We ran r2SCANh, of the electrons alone, at long wavelengths on Ca3Sn2O7 (Cmc21) and found that its birefringence is 0.014 and its refractive index is 1.890.
We ran r2SCAN on Fe14GaGe (Cmmm, #65) and found that its largest atomic moment is 2.85 μB, its magnetisation is 2.21 T, its size of the spin polarisation at Fermi level is 32 % and its lead of parallel spins over the best other order is 49 meV per magnetic atom.